{"compound": "(100)-oriented WRuO4 surface", "space_group": "P-421m, tetragonal", "system": "4.8-Å-thick slab", "method": "PBE", "theoretical bandgap [eV]": 0.17}
{"compound": "SrCaTi2O6", "space_group": "Fm-3m, cubic", "method": "PBE", "remark": "doubtful: the cell and its end members may not have kept one structure", "mixing enthalpy with respect to Pm-3m SrTiO3 and Pm-3m CaTiO3 [meV per atom]": 2.721}
{"compound": "alpha-CsCl", "space_group": "Pm-3m", "system": "neutral F interstitial, 32-atom cell", "method": "PBEsol", "total spin moment per cell [μ_B]": 1, "highest spin magnetic moment among all atomic sites [μ_B]": 0.362}
{"compound": "(10-10)-oriented AgRhO2 surface", "space_group": "P63/mmc, hexagonal", "system": "7.9-Å-thick slab", "method": "PBEsol", "ionization potential [eV]": 4.74}
{"compound": "Cs4Ag3AuO4", "space_group": "Fmm2, orthorhombic", "method": "r2SCAN+rVV10", "atomic volume [Å^3/atom]": 26.2}
{"compound": "Si3GeC2O4", "space_group": "C2, monoclinic", "system": "2D form, thickness 1 layer", "method": "PBE+D3(BJ)", "cleaving energy [J/m^2]": 0.37}
{"compound": "W2Se3Te", "space_group": "C2/m, monoclinic", "system": "2D form, 2 ML", "method": "HSE06@PBE", "conduction band minimum below the vacuum level [eV]": 3.13}
{"compound": "B2 TiZn", "space_group": "Pm-3m", "system": "neutral Zn-on-Ti antisite, 32-atom cell, Zn-rich", "method": "PET-MAD-S 1.6+D3(BJ) (machine-learned potential)", "E_form [eV]": -0.06}